{"formula": "ordered Mg0.5Hg0.5Te", "sg": "Pmn2_1", "case": "under 3 GPa", "xc": "PET-MAD-S 1.6 (machine-learned potential)", "remark": "without LO-TO splitting", "highest Γ-point phonon frequency [cm^-1]": 291}
{"formula": "CuFeSe2", "sg": "P-4m2", "case": "keeping the MnFeSe2 lattice", "xc": "LDA", "net magnetic moment μ [μB/atom]": 0.72}
{"formula": "NaHSe", "sg": "R-3m", "xc": "SCAN0", "theoretical lowest direct bandgap [eV]": 4.718}
{"formula": "SrMgAg5", "sg": "I-4m2", "case": "ε_[001] = +1.5%, uniaxial", "xc": "r2SCAN", "N(E) within ~0.2 eV of E_F [states/eV per atom]": 0.372, "E_strained − E_unstrained [meV per atom]": 1.233, "uniaxial stress (+ tensile, − compressive) [GPa]": 1.273}